Cd7Te6Br2 [P-4m2]; r2SCAN+rVV10; magnetic moment per atom: 0.00 μ_B/atom